We ran SCAN+rVV10 on MgRh₅ (space group R32) (under 3 GPa pressure) and found that its density of states within about 0.2 eV of the Fermi level is 1.293 states/eV per atom.
We ran r2SCAN on MgCrBr₆ (space group R3̄) and found that its density of states within about 0.2 eV of the Fermi level is 0.604 states/eV per atom, its spin polarisation near the Fermi level is 84.75 %, its shear modulus (Hill average) is 16.21 GPa, its Young's modulus (Hill average) is 41.49 GPa, its elastic constant C11 is 52.66 GPa and its elastic constant C12 is 17.36 GPa.
We ran MS1 on CoMgSb (space group F4̄3m) and found that its density of states within about 0.2 eV of the Fermi level is 0.840 states/eV per atom and its mean Fermi velocity is 4.744 10⁵ m/s.
When Sn₂ZrS₃Te₃ (space group P3m1) is calculated with optB88-vdW, the density of states within about 0.2 eV of the Fermi level is 0.317 states/eV per atom.
When Nb₂MoPd (space group P4/mmm) is calculated with revTPSS, the density of states within about 0.2 eV of the Fermi level is 0.928 states/eV per atom and the mean Fermi velocity is 3.858 10⁵ m/s.
We ran PBEsol on TiPtAuLi (space group I4̄m2) (at the lattice parameters of TiPtAuCu) (remark: doubtful: the average over energy may be far from the value at the Fermi level itself, and can even change the other way) and found that its density of states within about 0.2 eV of the Fermi level is 0.438 states/eV per atom.
We ran mTASK on SnCdS₂ (space group P3m1) (at the lattice parameters of SnHgS₂) and found that its density of states within about 0.2 eV of the Fermi level is 0.240 states/eV per atom.
When MgPd₃Ag₂ (space group P3̄m1) is calculated with SCAN, the density of states within about 0.2 eV of the Fermi level is 0.196 states/eV per atom.
We ran HSE12s on ZrNb₂N (space group P4/nmm) (remark: doubtful: the average over energy may be far from the value at the Fermi level itself, and can even change the other way) and found that its density of states within about 0.2 eV of the Fermi level is 0.619 states/eV per atom.
We ran optB86b-vdW on Fe2Ga2S5 (space group P-3m1) (remark: not the ground state) and found that its density of states within about 0.2 eV of the Fermi level is 0.867 states/eV per atom, its spin polarisation near the Fermi level is -64.87 % and its largest spin moment on one atom is 3.231 μB.
We ran PBEsol on Pb₃ZnSTe₃ (space group R3m) (at the lattice parameters of Hg₃ZnSTe₃) and found that its density of states within about 0.2 eV of the Fermi level is 0.409 states/eV per atom.
When Ba2MgInZn2Ga4 (space group C222) (-1% biaxial strain in the (001) plane) is calculated with TASK (remark: doubtful), the density of states within about 0.2 eV of the Fermi level is 0.359 states/eV per atom.
We ran MS-B86bl on CaNb₂Pt₂ (space group I4/mmm) and found that its density of states within about 0.2 eV of the Fermi level is 0.927 states/eV per atom.
We ran r2SCAN on Zn₃Cu (space group Pmmm) and found that its density of states within about 0.2 eV of the Fermi level is 0.239 states/eV per atom, its mean Fermi velocity is 11.41 10⁵ m/s, its Drude plasma energy (mean over directions) is 9.129 eV and its resistivity times mean free path, ρλ (mean over directions) is 8.171 10⁻¹⁶ Ω m².
When Ti₃MoSi₂ (space group Fmm2) is calculated with rVV10, the density of states within about 0.2 eV of the Fermi level is 0.792 states/eV per atom.
When Pt₅Sn (space group P6̄2m) is calculated with HSE06, the density of states within about 0.2 eV of the Fermi level is 0.478 states/eV per atom, the shear modulus (Hill average) is 42.65 GPa, the Young's modulus (Hill average) is 120.8 GPa, the elastic constant C11 is 323.9 GPa, the elastic constant C12 is 216.4 GPa and the elastic constant C13 is 187.3 GPa.
We ran HSE06 on platinum (space group I4/mmm) and found that its density of states within about 0.2 eV of the Fermi level is 0.790 states/eV per atom and its mean Fermi velocity is 9.342 10⁵ m/s.
We ran LDA on corundum-type vanadium sesquioxide ((101̄0) biaxial strain, ε = -3.6%) and found that its density of states within about 0.2 eV of the Fermi level is 0.770 states/eV per atom, its spin polarisation near the Fermi level is 53.76 % and its largest spin moment on one atom is 1.268 μB. In experiments on unstrained V2O3 (R-3c), the ordered moment is 1.2 μB (for V).
We ran HSE06 on TiMoN (space group Pmn2₁) and found that its density of states within about 0.2 eV of the Fermi level is 0.402 states/eV per atom.
We ran AM05 on Sr₂TiNbO₆ (space group I4/m) (uniaxial strain ∥ [110]: +1%) and found that its density of states within about 0.2 eV of the Fermi level is 0.211 states/eV per atom.
We ran HSEsol on Ca₂ZnNi₂ (space group Immm) ((100) biaxial strain, ε = +1.6%) and found that its density of states within about 0.2 eV of the Fermi level is 0.367 states/eV per atom, its energy relative to the unstrained cell is 2.263 meV/atom and its mean in-plane stress, positive in tension is 1.271 GPa.
We ran r2SCAN+SOC on Nb₃Rh (space group Pm3̄n) (uniaxial strain ∥ [110]: +0.5%) and found that its density of states within about 0.2 eV of the Fermi level is 0.658 states/eV per atom, its energy relative to the unstrained cell is 0.291 meV/atom and its uniaxial stress, positive in tension is 1.080 GPa.
When Fe₃Co₄Ge (space group P4/mmm) is calculated with LDA (VWN), the density of states within about 0.2 eV of the Fermi level is 0.910 states/eV per atom, the spin polarisation near the Fermi level is -58.01 % and the largest spin moment on one atom is 2.775 μB.
When Mg2NiZn (space group Fm-3m) is calculated with vdW-DF-C09, the density of states within about 0.2 eV of the Fermi level is 0.376 states/eV per atom and the mean Fermi velocity is 8.594 10⁵ m/s.
When Na₂MoBr₆ (space group R3̄) (uniaxial strain ∥ [112̄0]: -1.5%) is calculated with rVV10, the density of states within about 0.2 eV of the Fermi level is 0.601 states/eV per atom, the spin polarisation near the Fermi level is 100 %, the largest spin moment on one atom is 1.659 μB, the energy relative to the unstrained cell is 0.467 meV/atom and the uniaxial stress, positive in tension is -0.361 GPa.
When LaAuZn₂Ga (space group I4̄m2) is calculated with r2SCAN, the density of states within about 0.2 eV of the Fermi level is 0.676 states/eV per atom.
We ran HSE06 on Zr₆N₂O (space group P3̄1m) and found that its density of states within about 0.2 eV of the Fermi level is 0.534 states/eV per atom.
When CaY₂Pt₃ (space group P4/mmm) (at the lattice parameters of CaSc₂Pt₃) is calculated with AM05, the density of states within about 0.2 eV of the Fermi level is 0.429 states/eV per atom.
When Rb₂In₂PbSn (space group P4mm) is calculated with OFR2 (remark: doubtful), the density of states within about 0.2 eV of the Fermi level is 0.199 states/eV per atom.
When TaTiMo2Si4 (space group Pm) is calculated with HSE06, the density of states within about 0.2 eV of the Fermi level is 0.335 states/eV per atom.
When Sb3GaS4Te2 (space group Cm) (on the lattice of In3GaS4Te2) is calculated with r2SCAN, the density of states within about 0.2 eV of the Fermi level is 0.133 states/eV per atom.
We ran r2SCAN on HfTiNbZn (space group P4mm) and found that its density of states within about 0.2 eV of the Fermi level is 1.149 states/eV per atom, its mean Fermi velocity is 3.236 10⁵ m/s, its Drude plasma energy (mean over directions) is 4.666 eV, its Drude plasma energy (in the basal plane) is 5.260 eV, its Drude plasma energy (along c) is 3.160 eV and its resistivity times mean free path, ρλ (mean over directions) is 8.689 10⁻¹⁶ Ω m².